Q: What does rev-vdW-DF2 give for adsorbed RuO$_{4}$ on Ru(0001) with preadsorbed NH at 5.9 per nm² (periodic surface cell of 1.02 square nanometres) (remark: an adsorbed state may be short-lived)?
A: The net Bader charge on the adsorbate is -2.18 e, the work function change on adsorption is 0.50 eV and the highest harmonic wavenumber of the adsorbate is 657 cm-1.

Task: estimate the rev-vdW-DF2 result for the O adatom on SiCl-precovered, Si-terminated CoSi$_{2}$(111) (5.4 SiCl per nm²) (periodic surface cell of 1.12 square nanometres).
Answer: net Bader charge on the adsorbate -1.34 e, work function change on adsorption 0.08 eV and highest harmonic wavenumber of the adsorbate 729 cm-1

Task: estimate the r2SCAN+rVV10 result for HfCl$_{4}$ on the clean bixbyite Y$_{2}$O$_{3}$(111) surface (adsorbed without dissociation, 0.52/nm²) (remark: at best metastable, as a reacted form is lower in r2SCAN+rVV10).
Answer: net Bader charge on the adsorbate -0.37 e and vacuum level shift on adsorption 0.49 eV

Q: What does r2SCAN+rVV10 give for tBuNH2 adsorbed on fluorinated α-Al2O3(0001), with 15.3 bridging F per nm² (coverage 0.73 per nm², intact)?
A: The net Bader charge on the adsorbate is 0.04 e and the vacuum level shift on adsorption is -0.39 eV.

Task: estimate the r2SCAN+rVV10 result for atomic Cl adsorbed on bare anatase TiO2(001) (0.78 adsorbates per nm²) (remark: the real surface's reconstruction is left out; a bond of the surface opens).
Answer: net Bader charge on the adsorbate -0.63 e, vacuum level shift on adsorption 0.70 eV and magnitude of the adsorbate's Hirshfeld spin moment 0.00 μB

Q: What does rev-vdW-DF2 give for TiHCpCl2 adsorbed on Al-terminated γ-TiAl(110)?
A: The net Bader charge on the adsorbate is -1.54 e, the work function change on adsorption (one adsorbate per 1.37 nm²) is -0.25 eV and the highest harmonic wavenumber of the adsorbate is 3159 cm-1.

Task: estimate the rev-vdW-DF2 result for Al/Rh-terminated RhAl(110) with adsorbed CH$_{3}$CH$_{2}$CHC.
Answer: net Bader charge on the adsorbate -0.65 e, work function change on adsorption (one adsorbate per 1.01 nm²) -0.52 eV and highest harmonic wavenumber of the adsorbate 3012 cm-1

Q: What does r2SCAN+rVV10 give for Mo(NtBu)2(NMe2)2 adsorbed on bare Cu2O(111) (adsorbed without dissociation, 0.81/nm²)?
A: The net Bader charge on the adsorbate is 0.16 e and the vacuum level shift on adsorption is -1.35 eV.

Q: What does rev-vdW-DF2 give for RhO(MeCp) adsorbed on Rh(211)?
A: The net Bader charge on the adsorbate is -0.58 e, the work function change on adsorption (one adsorbate per 1.07 nm²) is -0.90 eV and the highest harmonic wavenumber of the adsorbate is 3109 cm-1.

Task: estimate the rev-vdW-DF2 result for atomic H coadsorbed with 7.2 preadsorbed C atoms per nm² on Mo(321) (periodic surface cell of 1.11 square nanometres) (remark: the surface itself rearranges).
Answer: net Bader charge on the adsorbate -0.40 e, work function change on adsorption 0.11 eV and highest harmonic wavenumber of the adsorbate 1364 cm-1

Q: What does r2SCAN+rVV10 give for adsorbed AsH$_{3}$ on CH$_{3}$-terminated amorphous SiO$_{2}$, with 4.1 CH$_{3}$ per nm² bonded to surface Si (adsorbed without dissociation, 0.69/nm²) (remark: one small patch, and a learned potential made the glass)?
A: The net Bader charge on the adsorbate is 0.02 e and the vacuum level shift on adsorption is 0.06 eV.

Q: What does rev-vdW-DF2 give for CH3CH(CH3)NC(CH3)(O)NCH(CH3)CH3 adsorbed on Cu(111)?
A: The net Bader charge on the adsorbate is -1.10 e, the work function change on adsorption (one adsorbate per 1.41 nm²) is -0.74 eV and the highest harmonic wavenumber of the adsorbate is 3051 cm-1.

Q: What does rev-vdW-DF2 give for adsorbed atomic H on Si-terminated, (112)-oriented tetragonal MoSi$_{2}$ predosed with F to a coverage of 16.9 × 10¹⁴ atoms/cm² (periodic surface cell of 1.24 square nanometres) (remark: the surface itself rearranges; may include a further rebuilding of the surface)?
A: The net Bader charge on the adsorbate is -0.41 e, the work function change on adsorption is 0.14 eV and the highest harmonic wavenumber of the adsorbate is 1790 cm-1.

Task: estimate the rev-vdW-DF2 result for cyclo[CCCHCHCH] adsorbed on Ni/Si-terminated NiSi(111).
Answer: net Bader charge on the adsorbate -1.82 e, work function change on adsorption (one adsorbate per 1.16 nm²) -0.43 eV and highest harmonic wavenumber of the adsorbate 3126 cm-1

Q: What does r2SCAN+rVV10 give for SiMe3Cl adsorbed on TiN(111), with a full layer of O in the places of the next N, and H on one O in three (coverage 1.08 per nm², intact) (remark: an idealized termination)?
A: The net Bader charge on the adsorbate is 0.03 e and the work function change on adsorption is -0.29 eV.

Task: estimate the rev-vdW-DF2 result for Al(Me-amd) adsorbed on Al-terminated RuAl(100) (Me-amd: N,N'-dimethylacetamidinate).
Answer: net Bader charge on the adsorbate -1.76 e, work function change on adsorption (one adsorbate per 1.07 nm²) -0.02 eV and highest harmonic wavenumber of the adsorbate 2990 cm-1

Task: estimate the r2SCAN+rVV10 result for N$_{2}$ on hydroxyl-covered wurtzite ZnO (10$\bar{1}$0) with μ1-OH, bridging OH and H$_{2}$O densities of 3.0, 3.0 and 3.0 nm⁻², respectively (adsorbed without dissociation, 0.75/nm²).
Answer: net Bader charge on the adsorbate -0.01 e and vacuum level shift on adsorption -0.01 eV

Q: What does rev-vdW-DF2 give for adsorbed CH$_{3}$C(C)(CH$_{2}$)NH$_{2}$ on Co(0001)?
A: The net Bader charge on the adsorbate is -0.75 e, the work function change on adsorption (one adsorbate per 0.85 nm²) is -1.30 eV and the highest harmonic wavenumber of the adsorbate is 3394 cm-1.

Q: What does rev-vdW-DF2 give for CH3CO adsorbed on Ir(111)?
A: The net Bader charge on the adsorbate is -0.19 e, the work function change on adsorption (one adsorbate per 1.03 nm²) is -0.58 eV and the highest harmonic wavenumber of the adsorbate is 3039 cm-1.

Task: estimate the r2SCAN+rVV10 result for BCl3 adsorbed on chlorinated monoclinic HfO2(-111), with 2.3 terminal Cl and 6.9 bridging Cl per nm² (coverage 0.76 per nm², intact).
Answer: net Bader charge on the adsorbate 0.00 e and vacuum level shift on adsorption -0.02 eV

Q: What does r2SCAN+rVV10 give for AlMe2(OiPr) adsorbed on Si(110), with one H on each top Si atom (adsorbed without dissociation, 0.80/nm²)?
A: The net Bader charge on the adsorbate is -0.01 e and the vacuum level shift on adsorption is 0.17 eV.

Q: What does rev-vdW-DF2 give for surface-bound SiCl$_{2}$OH on silicon-terminated tetragonal WSi$_{2}$(112) (remark: some starts fell apart, so it may be short-lived)?
A: The net Bader charge on the adsorbate is -0.57 e, the work function change on adsorption (one adsorbate per 1.24 nm²) is -0.18 eV and the highest harmonic wavenumber of the adsorbate is 3583 cm-1.

Task: estimate the r2SCAN+rVV10 result for N$_{2}$O adsorbed on a bare MgO(100) slab (adsorbed without dissociation, 0.71/nm²).
Answer: net Bader charge on the adsorbate -0.05 e and vacuum level shift on adsorption -0.10 eV

Q: What does rev-vdW-DF2 give for Ta((CH3)3CN)(N(CH3)2)3(NH3) adsorbed on N-terminated ε-TaN(10-11)?
A: The net Bader charge on the adsorbate is -0.15 e, the work function change on adsorption (one adsorbate per 1.96 nm²) is -0.96 eV and the highest harmonic wavenumber of the adsorbate is 3447 cm-1.